Simulation summary

formula  case  functional  isotropic part of the ¹⁷O hyperfine tensor [MHz]  A_dip(¹⁷O) (A∥ = A_iso + 2A_dip) [MHz]  electric quadrupole interaction constant eQV_zz/h of O-17 [MHz]  asymmetry of the EFG tensor  local spin population from Voronoi analysis [electrons]  local s-channel spin population (PAW-sphere projection) [electrons]
low quartz (SiO2)  defect pair of a S dopant on an O site and a Zr dopant on a Si site, charge -1, spin 1/2, about C1 symmetry, nucleus: O with 2 Si at 1.61 to 1.62 Å, 3.49 Å from the atom with the most spin  DFT-HSE06  -11.5  -0.83  -5.50  0.22  0.025  0.001